First-principles data

SrCd2As2 (P-3m1) by DFT-LDA (remark: without LO-TO splitting) -> highest zone-center phonon 183 cm-1
CaH2GeO4 (I-42d) by GGA-PBEsol -> hole mass (harmonic mean over directions) 2.567 m_e